Calculated properties

Calculations on WRu3CoSi5 in P4mm with PET-OMat-S (machine-learned potential) yield a lowest optical phonon at the zone centre (negative if imaginary) of 58.79 cm⁻¹.

Calculations on Ti3CoPd2Ge3 in Amm2 with PET-OMat-S (machine-learned potential) yield a lowest optical phonon at the zone centre (negative if imaginary) of 61.57 cm⁻¹.

With MACE-MPA-0 (machine-learned potential), we obtain for TlAsP2Se6 in P21 a lowest optical phonon at the zone centre (negative if imaginary) of 18.76 cm⁻¹.

With PET-OMat-S (machine-learned potential), we obtain for Ba2MgBi2 in Cmc21 a lowest optical phonon at the zone centre (negative if imaginary) of 39.38 cm⁻¹.

Calculations on BaSrHgGe in F-43m with BEEF-vdW yield a lowest optical phonon at the zone centre (negative if imaginary) of 58.78 cm⁻¹.

With PET-OMat-S (machine-learned potential), we obtain for CdZnTe2 in R3m (-1% biaxial strain in the (0001) plane) a lowest optical phonon at the zone centre (negative if imaginary) of 33.45 cm⁻¹.

Calculations on Ca2Ni2Cu in Immm with GGA-PBEsol yield a lowest optical phonon at the zone centre (negative if imaginary) of 116.9 cm⁻¹.

With GGA-PBEsol, we obtain for Sr2Te3 in P-1 a lowest optical phonon at the zone centre (negative if imaginary) of 49.28 cm⁻¹.

Calculations on BaYMn4P4 in P4/mmm with HSE (remark: doubtful) yield a lowest optical phonon at the zone centre (negative if imaginary) of 53.83 cm⁻¹.

Calculations on La2PO2 in I4/mmm with PET-OMat-S (machine-learned potential) yield a lowest optical phonon at the zone centre (negative if imaginary) of 110.6 cm⁻¹.

With SevenNet-l3i5+D3(BJ) (machine-learned potential), we obtain for C3H5AuFAs in P21/m a lowest optical phonon at the zone centre (negative if imaginary) of -116.1 cm⁻¹.

Calculations on MgCuSn2Sb4 in I-4 with PET-OMAD-S (machine-learned potential) yield a lowest optical phonon at the zone centre (negative if imaginary) of 22.24 cm⁻¹.